Calculated properties

With GGA-PBE, we obtain for a (010)-oriented surface of ordered Ga0.75Al0.25As [Cm] (10.2 Å film) a calculated smallest valence-to-conduction band gap at the same k-point of 1.290 eV. Experimentally, Ga0.75Al0.25As (alloy, F-43m) has a band gap of 1.81 eV (film, 300 K, direct, reflectivity).